Computed values

elementary step CH<sub>2</sub>CHCHCH<sub>2</sub>* + * → CH<sub>2</sub>CHCHCH* + H* on Mo(110) / RPBE//rev-vdW-DF2 / activation energy (E<sub>a</sub>) relative to the adsorbed reactant state: 0.58 eV / E<sub>TS</sub> − E(gas-phase reactant): -0.92 eV